* FGT in P63/mmc: HSE calculated band gap 0.00 eV
* TeOF2 in Pca21: r2SCAN+rVV10 shifted to the HSE06 gap onset of direct absorption at 1 per μm 4.71 eV, calculated onset above band gap 0.02 eV, onset of direct absorption at 10 per μm 5.09 eV, direct absorption at 589 nm 0.00 per μm, efficiency of an ideal solar cell 0.5 μm thick by direct absorption 0.0 %
* RbMn(SeO4)2 in P-1: r²SCAN calculated band gap 1.25 eV
* RbLiN2H4S2O6 in P-1: r²SCAN energy above hull 74 meV/atom, cohesive energy 4.00 eV/atom, density 2.46 g/cm³